{"compound": "orthorhombic ScTiIr(0 0 1) slab", "space_group": "No. 62", "system": "7.7 Å film", "method": "DFT (r2SCAN)", "E_surf [J/m²]": 1.77}
{"compound": "orthorhombic Cd2HgS3(1 0 0) slab", "space_group": "No. 36", "system": "18.6 Å film", "method": "DFT (r2SCAN)", "electron affinity (EA) [eV]": 4.66}
{"compound": "L-LiTa3O8", "method": "DFT (PBEsol)", "remark": "doubtful", "hole effective mass (harmonic mean over directions) [m_0]": 2.149}
{"compound": "rhombohedral Cr4SbSe8", "space_group": "No. 166", "system": "Cl substituting for Se (3-fold site), 1 in 16", "method": "DFT (r2SCAN)", "DOS near EF (about ±0.4 eV) [states/eV per atom]": 0.248, "spin polarisation near the Fermi level [%]": 79.41, "net spin magnetization integrated over the cell [μ_B]": 23.08, "largest on-site spin moment [μ_B]": 3.276}